Formula	Space group	Method	Result
Sc3InO6	R-3, no. 148	r2SCAN+rVV10	enthalpy of formation -3.35 eV atom⁻¹
Ag16InGa8Al7Se32	I-4, no. 82	HSEsol	net magnetic moment μ 0.00 μB per atom